Relaxed structures from a DFT study of As on Ga's site at the Ga core of the perfect 60° dislocation in GaP (F-43m)

They can include metastable forms and reference structures, such as a clean host or a free molecule. Learned potentials proposed many of the starting structures, and made any amorphous part.

Carriers that the clean core traps (288 Ga and 288 P atoms, charge -1, net moment 1 μB), relaxed in r2SCAN:
576
Lattice="18.2202 -18.9769 -0.8794 21.7806 18.9769 0.4988 0 0 15.4207" pbc="T T T"
P 23.845 -0.409 -0.219
P 22.12 -3.562 0.003
Ga 17.617 -2.767 -0.013
Ga 24.337 -2.75 0.008
P 20.065 -6.721 0.146
Ga 22.283 -5.929 0.126
P 15.468 -3.607 0.069
P 19.856 -16.206 0.189
Ga 15.499 -15.42 0.242
Ga 22.144 -15.409 0.189
P 22.299 -13.036 0.217
Ga 24.572 -12.274 0.236
Ga 17.862 -12.25 0.244
P 17.904 -9.888 0.246
P 24.622 -9.877 0.214
Ga 20.119 -9.087 0.204
P 26.88 -6.643 0.191
Ga 15.633 -5.954 0.203
P 29.173 -3.286 0.169
P 15.648 -13.06 0.302
Ga 26.877 -9.066 0.253
Ga 29.135 -5.745 0.253
P 10.661 -0.659 0.263
Ga 13.521 -9.123 0.359
P 13.468 -6.794 0.361
Ga 11.185 -2.928 0.385
P 11.326 -9.901 0.483
Ga 31.637 -2.626 0.456
Ga 9.106 -6.132 0.589
P 38.907 -0.419 0.625
Ga 34.579 0.414 0.642
P 6.883 -6.783 0.695
P 9.096 -3.844 0.707
P 32.281 -0.315 0.668
Ga 4.984 -2.747 0.842
P 35.061 2.754 0.8
Ga 33.112 6.761 0.924
P 5.524 -0.427 1.034
Ga 7.871 0.3 1.044
Ga 1.182 0.425 1.005
Ga 30.892 3.8 0.969
P 30.888 6.101 1.028
P 8.49 2.633 1.107
Ga 28.665 9.879 1.127
P 28.73 3.021 1.166
Ga 10.911 3.321 1.232
P 10.88 5.778 1.213
Ga 26.492 6.818 1.218
P 13.132 9.088 1.233
P 26.456 9.141 1.228
P 24.334 5.949 1.317
Ga 13.125 6.662 1.284
P 19.874 9.079 1.333
Ga 15.389 9.878 1.303
Ga 22.09 9.885 1.31
P 22.147 12.248 1.336
P 15.453 12.269 1.304
Ga 17.724 13.036 1.348
Ga 24.361 13.071 1.3
P 15.621 2.729 1.414
Ga 17.837 3.543 1.443
Ga 24.469 3.595 1.378
P 17.693 5.915 1.362
Ga 19.912 6.712 1.361
P 17.924 15.403 1.403
P 24.535 15.427 1.375
Ga 20.209 16.216 1.415
P 13.862 -0.511 1.499
P 22.314 2.754 1.461
Ga 16.011 0.37 1.596
P 20.523 -0.42 1.682
P 27.159 -0.337 1.704
Ga 22.692 0.405 1.669
P 18.756 -3.571 1.936
Ga 20.944 -2.767 1.902
Ga 29.089 0.849 1.895
P 25.574 -3.507 1.978
Ga 14.346 -2.81 1.978
Ga 27.831 -2.641 2.023
Ga 18.787 -15.405 2.124
Ga 21.192 -12.243 2.146
P 21.242 -9.872 2.134
Ga 23.482 -9.086 2.132
P 16.743 -6.742 2.131
P 23.447 -6.705 2.07
Ga 18.933 -5.931 2.065
Ga 25.684 -5.888 2.095
P 16.543 -16.23 2.156
P 18.952 -13.04 2.164
Ga 14.591 -12.246 2.244
P 27.997 -9.912 2.199
Ga 16.805 -9.095 2.178
P 30.267 -6.611 2.211
P 14.611 -9.904 2.272
Ga 12.37 -6.033 2.305
Ga 32.558 -5.883 2.346
P 12.256 -3.713 2.291
Ga 10.224 -9.162 2.433
P 32.723 -3.499 2.391
P 10.201 -6.856 2.49
Ga 35.07 -2.752 2.456
Ga 5.843 -5.967 2.646
P 35.598 -0.42 2.56
Ga 37.875 0.402 2.56
Ga 31.359 0.667 2.636
P 5.932 -3.629 2.745
Ga 8.144 -2.971 2.674
Ga 34.087 3.63 2.749
P 34.169 5.963 2.83
P 2.214 -0.395 2.928
P 31.887 2.948 2.864
P 8.762 -0.704 2.996
Ga 4.504 0.414 2.96
P 5.013 2.754 2.994
Ga 7.365 3.478 3.029
P 7.466 5.876 3.05
Ga 29.795 6.833 2.98
P 29.771 9.143 3.033
Ga 27.652 3.776 3.108
P 27.595 6.088 3.133
Ga 9.751 6.632 3.12
Ga 12.009 9.932 3.141
P 12.171 2.613 3.198
P 14.302 5.889 3.234
Ga 23.229 6.736 3.247
P 16.519 9.08 3.239
P 23.183 9.093 3.231
Ga 25.375 9.919 3.169
P 25.411 12.26 3.212
Ga 12.62 0.242 3.317
P 25.574 2.802 3.311
Ga 14.408 3.497 3.301
P 21.036 5.923 3.294
Ga 16.542 6.697 3.276
Ga 18.76 9.868 3.26
P 18.826 12.239 3.274
Ga 21.066 13.044 3.272
P 21.265 15.407 3.333
Ga 23.511 16.244 3.317
P 19 2.75 3.395
Ga 21.189 3.56 3.374
P 17.191 -0.425 3.57
P 23.843 -0.409 3.636
Ga 19.365 0.395 3.571
Ga 25.985 0.47 3.585
Ga 17.617 -2.767 3.842
P 15.468 -3.607 3.924
P 22.12 -3.562 3.859
Ga 24.336 -2.75 3.863
P 19.857 -16.206 4.044
Ga 22.144 -15.409 4.045
P 20.065 -6.721 4.001
P 26.88 -6.643 4.046
Ga 22.283 -5.929 3.982
P 29.173 -3.286 4.024
Ga 15.5 -15.42 4.097
P 22.299 -13.036 4.073
Ga 24.572 -12.274 4.091
Ga 17.863 -12.25 4.099
P 17.904 -9.888 4.101
P 24.622 -9.877 4.069
Ga 20.119 -9.087 4.059
Ga 26.877 -9.066 4.108
Ga 15.633 -5.954 4.058
Ga 29.135 -5.744 4.108
P 10.661 -0.659 4.118
P 15.648 -13.06 4.157
Ga 13.521 -9.123 4.214
P 13.468 -6.794 4.216
Ga 11.185 -2.928 4.24
P 11.326 -9.901 4.338
Ga 31.638 -2.626 4.311
Ga 9.106 -6.132 4.444
P 6.883 -6.783 4.55
P 38.908 -0.419 4.48
P 32.283 -0.315 4.522
Ga 34.581 0.414 4.496
P 9.096 -3.843 4.562
Ga 4.984 -2.747 4.698
P 35.062 2.753 4.655
Ga 30.892 3.801 4.824
Ga 33.112 6.761 4.779
P 5.524 -0.427 4.89
Ga 7.871 0.3 4.899
Ga 1.182 0.425 4.86
P 30.888 6.101 4.883
P 8.49 2.633 4.962
P 28.73 3.024 5.021
Ga 28.665 9.879 4.983
Ga 10.911 3.321 5.088
P 10.88 5.778 5.068
Ga 13.125 6.662 5.139
Ga 26.491 6.819 5.074
P 13.132 9.088 5.088
P 26.456 9.142 5.083
Ga 24.469 3.595 5.232
P 17.693 5.915 5.218
P 24.334 5.949 5.172
Ga 19.912 6.712 5.216
P 19.874 9.079 5.188
Ga 15.389 9.878 5.158
Ga 22.09 9.886 5.166
P 22.147 12.248 5.191
P 15.453 12.269 5.16
Ga 17.724 13.036 5.203
Ga 24.361 13.071 5.155
P 24.535 15.427 5.23
P 15.621 2.729 5.269
P 22.314 2.754 5.316
Ga 17.837 3.544 5.299
P 17.924 15.403 5.259
Ga 20.209 16.216 5.27
P 13.863 -0.511 5.354
P 20.522 -0.42 5.537
Ga 16.011 0.37 5.451
Ga 22.691 0.406 5.524
P 27.157 -0.337 5.557
Ga 29.09 0.848 5.729
P 18.756 -3.571 5.791
P 25.573 -3.507 5.833
Ga 14.346 -2.81 5.833
Ga 20.944 -2.767 5.757
P 23.447 -6.705 5.925
Ga 18.933 -5.931 5.92
Ga 25.684 -5.888 5.95
Ga 27.831 -2.64 5.878
P 16.543 -16.23 6.012
Ga 18.787 -15.405 5.979
P 18.952 -13.04 6.02
Ga 21.192 -12.243 6.001
P 21.242 -9.872 5.989
Ga 16.805 -9.095 6.033
Ga 23.482 -9.086 5.987
P 16.743 -6.742 5.986
Ga 14.591 -12.246 6.099
P 14.61 -9.904 6.127
P 27.997 -9.912 6.054
P 30.267 -6.611 6.066
P 12.256 -3.713 6.146
Ga 12.37 -6.033 6.16
Ga 32.558 -5.882 6.202
P 32.723 -3.499 6.246
Ga 10.224 -9.162 6.288
P 10.201 -6.856 6.345
Ga 35.07 -2.751 6.311
P 35.598 -0.42 6.416
Ga 37.875 0.402 6.416
Ga 5.843 -5.967 6.502
Ga 8.144 -2.971 6.53
Ga 31.356 0.667 6.487
P 5.932 -3.629 6.6
Ga 34.087 3.63 6.603
P 31.887 2.947 6.718
P 34.169 5.962 6.685
P 2.214 -0.395 6.783
Ga 4.504 0.414 6.815
P 5.013 2.754 6.85
Ga 29.795 6.833 6.835
P 8.762 -0.703 6.851
Ga 7.365 3.478 6.885
P 7.466 5.876 6.905
P 29.771 9.144 6.888
Ga 27.651 3.778 6.961
P 27.594 6.09 6.987
Ga 9.751 6.632 6.975
Ga 12.009 9.932 6.996
Ga 25.375 9.919 7.025
P 12.171 2.613 7.053
P 14.302 5.889 7.089
P 21.036 5.923 7.149
Ga 16.542 6.697 7.132
Ga 23.229 6.736 7.102
P 16.519 9.08 7.095
P 23.184 9.093 7.087
Ga 18.76 9.868 7.115
P 18.826 12.239 7.129
P 25.411 12.26 7.067
Ga 21.066 13.044 7.128
Ga 12.62 0.242 7.172
P 25.574 2.803 7.166
Ga 14.408 3.497 7.157
Ga 21.189 3.56 7.229
P 21.265 15.407 7.188
Ga 23.511 16.244 7.172
P 19 2.75 7.25
P 17.191 -0.425 7.426
Ga 19.365 0.395 7.427
Ga 25.985 0.471 7.437
P 23.843 -0.408 7.491
P 22.12 -3.562 7.714
Ga 17.617 -2.767 7.697
Ga 24.336 -2.75 7.718
Ga 22.283 -5.929 7.837
P 15.468 -3.606 7.779
P 19.856 -16.206 7.899
Ga 22.144 -15.409 7.9
P 22.299 -13.036 7.928
Ga 24.572 -12.274 7.946
P 24.622 -9.877 7.925
Ga 20.119 -9.087 7.914
P 20.065 -6.721 7.856
P 26.88 -6.643 7.901
Ga 15.633 -5.954 7.913
P 29.172 -3.286 7.878
Ga 15.499 -15.42 7.952
P 15.648 -13.06 8.012
Ga 17.862 -12.25 7.954
P 17.904 -9.888 7.956
Ga 26.877 -9.066 7.963
Ga 29.135 -5.744 7.963
P 10.662 -0.659 7.973
Ga 13.522 -9.123 8.07
P 13.468 -6.794 8.071
Ga 11.185 -2.928 8.095
P 11.326 -9.901 8.193
Ga 31.637 -2.626 8.165
Ga 9.106 -6.132 8.299
P 38.907 -0.419 8.336
P 6.883 -6.783 8.405
P 9.096 -3.844 8.417
P 32.28 -0.314 8.375
Ga 34.579 0.414 8.351
P 35.061 2.753 8.51
Ga 4.984 -2.747 8.553
Ga 33.112 6.762 8.634
P 5.524 -0.427 8.745
Ga 1.182 0.425 8.716
Ga 30.893 3.802 8.678
P 30.888 6.102 8.737
Ga 7.87 0.3 8.754
P 8.49 2.633 8.818
Ga 28.665 9.879 8.838
P 28.73 3.027 8.872
Ga 10.911 3.321 8.943
P 10.88 5.778 8.923
Ga 26.491 6.819 8.93
P 13.132 9.088 8.944
P 26.456 9.142 8.938
P 24.334 5.949 9.027
Ga 13.125 6.662 8.994
P 19.874 9.079 9.043
Ga 15.389 9.878 9.013
Ga 22.09 9.885 9.021
P 22.147 12.248 9.046
P 15.453 12.269 9.015
Ga 24.361 13.071 9.01
P 15.621 2.729 9.124
Ga 24.469 3.595 9.087
P 17.693 5.915 9.073
Ga 19.912 6.712 9.072
Ga 17.724 13.036 9.059
P 17.924 15.403 9.114
P 24.535 15.427 9.085
Ga 20.208 16.216 9.125
P 13.862 -0.511 9.209
P 22.314 2.754 9.172
Ga 17.837 3.544 9.154
Ga 16.011 0.37 9.307
P 20.523 -0.42 9.393
P 27.157 -0.337 9.41
Ga 22.692 0.406 9.379
P 18.756 -3.571 9.647
Ga 20.944 -2.767 9.612
Ga 29.089 0.85 9.576
P 25.573 -3.507 9.688
Ga 14.346 -2.81 9.688
Ga 27.831 -2.641 9.732
Ga 18.786 -15.405 9.834
P 21.242 -9.872 9.844
Ga 23.482 -9.086 9.842
P 16.743 -6.742 9.841
P 23.447 -6.705 9.78
Ga 18.933 -5.931 9.776
Ga 25.684 -5.888 9.805
P 16.542 -16.23 9.867
P 18.951 -13.04 9.875
Ga 21.192 -12.243 9.856
P 27.997 -9.912 9.91
Ga 16.805 -9.095 9.888
P 30.267 -6.611 9.921
Ga 14.59 -12.246 9.954
P 14.61 -9.904 9.983
Ga 12.37 -6.033 10.015
P 12.256 -3.713 10.001
Ga 10.224 -9.162 10.143
Ga 32.558 -5.882 10.057
P 32.722 -3.498 10.102
P 10.201 -6.856 10.2
Ga 35.069 -2.751 10.166
P 35.595 -0.419 10.271
Ga 37.874 0.402 10.271
Ga 31.353 0.667 10.34
Ga 5.843 -5.967 10.357
Ga 8.144 -2.971 10.385
P 5.932 -3.629 10.456
Ga 34.086 3.63 10.458
P 34.169 5.963 10.54
P 2.215 -0.395 10.638
P 31.887 2.947 10.572
P 8.762 -0.704 10.706
Ga 4.504 0.414 10.67
P 5.013 2.754 10.705
Ga 7.365 3.478 10.74
Ga 29.795 6.833 10.69
P 29.771 9.143 10.743
Ga 27.652 3.775 10.817
P 7.466 5.876 10.76
P 27.595 6.087 10.843
Ga 9.751 6.632 10.831
P 12.171 2.613 10.908
P 14.302 5.889 10.944
P 16.519 9.08 10.95
P 23.184 9.093 10.942
Ga 12.008 9.932 10.851
Ga 25.375 9.92 10.88
P 25.411 12.26 10.923
Ga 12.62 0.242 11.028
P 25.574 2.803 11.021
Ga 14.407 3.497 11.012
P 21.036 5.923 11.004
Ga 16.542 6.697 10.987
Ga 23.229 6.736 10.958
Ga 18.76 9.868 10.97
P 18.826 12.239 10.984
Ga 21.066 13.044 10.983
P 21.265 15.407 11.044
Ga 23.511 16.244 11.027
P 19 2.75 11.105
Ga 21.189 3.561 11.084
P 17.191 -0.425 11.281
P 23.846 -0.408 11.346
Ga 19.366 0.395 11.282
Ga 25.988 0.472 11.294
P 15.468 -3.607 11.634
P 22.12 -3.562 11.569
Ga 17.617 -2.767 11.552
Ga 24.337 -2.75 11.573
P 20.065 -6.721 11.711
Ga 22.283 -5.929 11.692
P 29.172 -3.286 11.733
P 19.856 -16.206 11.754
Ga 15.499 -15.421 11.807
Ga 22.144 -15.409 11.755
P 22.299 -13.036 11.783
Ga 24.572 -12.274 11.801
Ga 17.862 -12.25 11.81
P 17.904 -9.888 11.811
P 24.622 -9.877 11.78
Ga 20.119 -9.087 11.769
Ga 26.877 -9.066 11.819
P 26.88 -6.643 11.756
Ga 15.633 -5.954 11.769
Ga 29.135 -5.745 11.818
P 10.661 -0.659 11.828
P 15.648 -13.06 11.867
Ga 13.521 -9.123 11.925
P 13.468 -6.794 11.926
P 11.326 -9.901 12.048
Ga 11.185 -2.928 11.95
Ga 31.636 -2.626 12.021
Ga 9.106 -6.132 12.154
P 38.907 -0.419 12.191
P 32.274 -0.313 12.231
Ga 34.575 0.415 12.207
P 6.883 -6.783 12.26
P 9.096 -3.844 12.272
Ga 4.984 -2.747 12.408
P 35.061 2.754 12.365
Ga 30.894 3.8 12.534
Ga 33.112 6.761 12.489
P 5.524 -0.427 12.6
Ga 7.871 0.3 12.609
Ga 1.182 0.425 12.571
P 30.888 6.101 12.593
P 8.49 2.633 12.673
P 28.732 3.022 12.729
Ga 28.665 9.879 12.693
Ga 10.911 3.321 12.798
P 10.88 5.778 12.778
Ga 13.125 6.662 12.849
Ga 26.491 6.818 12.785
P 13.132 9.088 12.799
P 26.456 9.141 12.793
Ga 24.469 3.595 12.943
P 17.693 5.915 12.928
P 24.334 5.949 12.882
Ga 19.912 6.712 12.927
P 19.874 9.079 12.898
Ga 15.389 9.878 12.868
Ga 22.09 9.885 12.876
P 22.147 12.248 12.901
P 15.453 12.269 12.87
Ga 17.724 13.036 12.914
Ga 24.361 13.071 12.865
P 24.535 15.427 12.94
P 15.621 2.729 12.979
P 22.314 2.754 13.026
Ga 17.837 3.544 13.009
P 17.924 15.403 12.969
Ga 20.209 16.215 12.98
P 13.862 -0.511 13.064
P 20.523 -0.42 13.248
Ga 16.011 0.37 13.162
Ga 22.693 0.406 13.235
P 27.16 -0.337 13.268
P 18.757 -3.571 13.502
P 25.574 -3.507 13.544
Ga 14.346 -2.81 13.543
Ga 20.944 -2.767 13.467
Ga 29.087 0.853 13.467
P 23.447 -6.704 13.635
Ga 18.933 -5.931 13.631
Ga 27.832 -2.642 13.589
P 16.542 -16.23 13.722
Ga 18.786 -15.405 13.69
P 18.951 -13.04 13.73
Ga 21.192 -12.243 13.711
P 21.242 -9.872 13.699
Ga 16.805 -9.095 13.744
Ga 23.482 -9.085 13.697
P 16.743 -6.742 13.696
Ga 25.684 -5.888 13.66
Ga 14.591 -12.245 13.809
P 14.611 -9.904 13.838
P 27.997 -9.912 13.765
P 30.267 -6.611 13.776
Ga 12.37 -6.033 13.87
Ga 32.558 -5.882 13.912
P 12.256 -3.713 13.856
Ga 10.225 -9.162 13.998
P 32.722 -3.499 13.956
Ga 35.069 -2.751 14.021
P 10.201 -6.856 14.055
P 35.596 -0.419 14.125
Ga 37.874 0.402 14.126
Ga 5.843 -5.967 14.212
Ga 8.144 -2.971 14.24
Ga 31.36 0.669 14.203
P 5.932 -3.629 14.311
Ga 34.088 3.631 14.314
P 31.889 2.949 14.429
P 34.169 5.963 14.396
P 2.215 -0.395 14.493
Ga 4.504 0.414 14.525
Ga 29.795 6.832 14.546
P 8.762 -0.704 14.562
P 5.013 2.754 14.56
Ga 7.365 3.478 14.595
P 7.466 5.876 14.615
P 29.771 9.143 14.598
Ga 27.653 3.773 14.673
P 27.595 6.086 14.698
Ga 9.751 6.632 14.686
Ga 12.008 9.932 14.706
Ga 25.375 9.919 14.735
P 12.171 2.613 14.764
P 14.302 5.889 14.8
Ga 16.542 6.697 14.842
Ga 23.229 6.736 14.813
P 16.519 9.08 14.805
P 23.184 9.093 14.797
Ga 18.76 9.868 14.825
P 18.826 12.239 14.839
P 25.411 12.259 14.778
Ga 21.066 13.044 14.838
Ga 12.62 0.242 14.883
P 25.573 2.803 14.877
Ga 14.407 3.497 14.867
Ga 21.189 3.56 14.939
P 21.036 5.923 14.86
P 21.265 15.407 14.899
Ga 23.511 16.244 14.882
P 19 2.75 14.961
P 17.191 -0.425 15.136
Ga 19.366 0.395 15.137
Ga 25.987 0.471 15.151
